monoclinic HfO₂ [P2₁/c], Ti_{Hf}–Vac_{Hf} by hybrid DFT (HSE06) (remark: the host may rearrange around Ti_Hf–v_Hf(0); Ti_Hf–v_Hf can rearrange into a lower defect) -> total magnetic moment in charge state 0 0 μB